First-principles data

Ta(NMe2)5 adsorbed on bare β-Si3N4(0001) (coverage 0.67 per nm², intact) was studied in r2SCAN+rVV10 (remark: the surface is metastable, as it has a lower form; at best metastable, as a reacted form is lower in r2SCAN+rVV10), where its q_ads (Bader, net) equals -0.14 e and its ΔE_vac on adsorption equals -1.87 eV. aniline adsorbed on Ge(110), with one H on each top Ge atom (0.74 intact molecules per nm²) was studied in r2SCAN+rVV10, where its q_ads (Bader, net) equals 0.02 e and its ΔE_vac on adsorption equals 0.14 eV. adsorbed SiCl₄ on tetragonal WSi₂(112) (Si termination, 7.2 N/nm² preadsorbed) (lateral cell area: 1.24 nm²) was studied in rev-vdW-DF2 (remark: the surface itself rearranges), where its total net Bader charge summed over the adsorbate atoms equals -0.01 e, its work function shift upon adsorption equals -0.05 eV and its wavenumber of the stiffest harmonic adsorbate mode equals 586 cm^-1. Within rev-vdW-DF2, SiH₃ adsorbed on the Si-terminated Mo₃Si(110) surface pre-covered by 17.7 F nm⁻² (lateral cell area: 1.35 nm²) (remark: the surface itself rearranges; the layer rearranges into a higher form than its reference, and a lower one may exist) is found to have a total net Bader charge summed over the adsorbate atoms of 0.35 e, a work function shift upon adsorption of -0.38 eV and a wavenumber of the stiffest harmonic adsorbate mode of 2213 cm^-1.